Task: estimate the PBEsol on HSE06 geometries result for Pd on Ti's site in rutile TiO2 (P42/mnm) (charge +2, spin 1, about Cs symmetry, nucleus: Pd with 6 O at 1.94 to 1.97 Å, part of the defect, 1.94 Å from the atom with the most spin) (remark: transition-metal guests' couplings missed their lab check; a lower, rearranged state exists; the orbital term is left out, and may be large).
Answer: dipolar ¹⁰⁵Pd hyperfine coupling constant T (A∥ = A_iso + 2T) -4.84 MHz